First-principles data

ilmenite-type cadmium metastannate, (0001) slab, 15.0 Å thick layer by vdW-DF2 => electron affinity (EA) 5.17 eV
delafossite copper gallium oxide (R3̄m, no. 166), (112̄0) slab, 4.5 Å thick layer by optB88-vdW => electron affinity (EA) 4.42 eV
CuAlSnO₄ (copper aluminum tin oxide) (Imma, no. 74) by SevenNet-0 (machine-learned potential) => E_f -1.66 eV/atom
fluorite-type PtAl2 (Fm-3m), (110) surface, 12.6 Å film by DFT-PBE => density of states N(E) averaged over approximately E_F ± 0.2 eV 0.427 states/eV per atom
ordered TlIn₀.₇₅Ga₀.₂₅Se₂ (P4̄2m, no. 111) by DFT-PBEsol => electron effective mass m* 0.37 m₀
MgC₂ (magnesium acetylide) (I4/mmm, no. 139), (0 0 1) slab, 8.4 Å thick layer by SCAN => calculated minimum direct energy gap 3.108 eV
C1 N1 Zr2 (R3̄m, no. 166), (112̄0) slab, 9.8 Å thick layer by DFT-PBEsol => density of states N(E) averaged over approximately E_F ± 0.2 eV 0.397 states/eV per atom
Cu₃Cd₃P₄ (copper cadmium phosphide) (P4̄3m, no. 215) by PBE+D3(BJ) => density of states N(E) averaged over approximately E_F ± 0.4 eV 0.463 states/eV per atom
Ti-Ni-Cu-Zn compound TiNiCuZn (P4mm, no. 99), (1 1 0) slab, 4.3 Å thick layer by DFT-PBEsol => density of states N(E) averaged over approximately E_F ± 0.2 eV 0.969 states/eV per atom
TiVO₄ (titanium vanadium oxide) (Cmmm, no. 65) by DFT-PBE => density of states N(E) averaged over approximately E_F ± 0.2 eV 0.460 states/eV per atom, spin polarization near the Fermi level 99.82 %, maximum spin magnetic moment on a single atom 1.061 μ_B
Mg-Co compound MgCo₂ (P6₃/mmc, no. 194) by DFT-r2SCAN => magnetic moment 1.04 μ_B/atom
Ge1 Si5 (P3m1, no. 156), (112̄0) slab, 7.7-Å-thick slab passivated with hydrogen by DFT (LDA) => electron affinity (EA) 3.43 eV
alpha-tin monoxide, 2D sheet, 3L by PBE+D3(BJ) => cleaving energy 0.58 J m⁻²
In2GaAlN4 (Cm) by PBE+SOC => directionally averaged hole effective mass (harmonic mean) 0.325 m₀
ordered Hf₀.₂₅Zr₀.₇₅O₂ (Amm2, no. 38), neutral point defect Liᵢ, periodic cell with 24 atoms by DFT-PBE => calculated maximum bandgap in the neighbourhood of the Fermi energy 3.732 eV, calculated E_LUMO − E_HOMO 0.000 eV
CsNaCl2 (R-3m), (11-20) surface, 4.4 Å film by DFT-PBE => ionization potential 5.90 eV
Ti₂Ta₃Nb₂C₇ (titanium tantalum niobium carbide) (R3m, no. 160) by MACE-MPA-0 (machine-learned potential) => E_f -0.71 eV/atom
Pt1 S1 Se1 (P2₁/m, no. 11), 2D sheet, 3L by PBE+D3(BJ) => ionization potential 4.98 eV
NiAl3 (R-3m) by DFT-PBEsol => E_f -0.24 eV/atom [experimental value: NiAl3 (ε, Pnma): formation enthalpy = -150.7 kJ/mol]
KYCdN₂ (potassium yttrium cadmium nitride) (P4̄m2, no. 115) by DFT-PBEsol => calculated E_gap 0.15 eV
MnZnS₂ (manganese zinc sulfide), (110) surface slab, ~7 Å slab cut parallel to {100} of the cubic parent structure, with Sn occupying the outermost Mn sites by DFT-r2SCAN => magnetic moment 0.39 μ_B/atom
W₂MoCrN₄ (tungsten molybdenum chromium nitride) (P3m1, no. 156), neutral point defect Va_Mo, 32-atom host supercell, chemical potentials taken from the elemental phases by DFT-PBE (remark: doubtful) => defect formation enthalpy ΔH_f 0.58 eV
Se1 Te1 (C2, no. 5), (1 0 0) slab, 16.7 Å thick layer by DFT-PBEsol => E_surf 0.52 J m⁻²
YTh (P4/mmm) by PET-MAD-S 1.6 (machine-learned potential) => mean atomic volume 32.1 A^3/atom
W₂MoSi₆ (tungsten molybdenum silicide) (I4/mmm, no. 139), (1 1 0) slab, 4.5 Å thick layer by DFT-PBEsol => electron work function 4.49 eV
6H-zinc sulfide, neutral point defect Va_Zn (site 3 of 3), 36-atom supercell, Zn-rich conditions by DFT-PBEsol => defect formation enthalpy ΔH_f 4.09 eV
rock-salt rubidium chloride, (0 0 1) slab, 19.6 Å thick layer by PBE+D3 => calculated minimum direct energy gap 4.858 eV [experimental value: bulk RbCl (NaCl type, Fm-3m): band gap = 8.2 eV]
KYO2 (R-3m) by mBJ => calculated E_gap 5.72 eV
Cu-Sn compound CuSn₄, (110) surface slab, thickness ≈ 8 Å, Au substituted for the outermost Sn by DFT-r2SCAN => calculated E_gap 0.00 eV
As1 Sb2 Sc3 Se3 Te6, 2D sheet by PET-MAD-S 1.6 (machine-learned potential) (remark: doubtful: the cell and its end members may not have kept one structure) => enthalpy of mixing from the two-dimensional end members ScSbSeTe₂ and ScAsSeTe₂ of the same structure type -3.084 meV per atom
ordered LiTa₀.₅Nb₀.₅O₃ (R3, no. 146) by LAK => mixing energy relative to LiTaO₃ and LiNbO₃ in the R3c structure 2.407 meV per atom
WMoSi4 (Cmmm) by PET-OMAD-S (machine-learned potential) => mean atomic volume 13.3 A^3/atom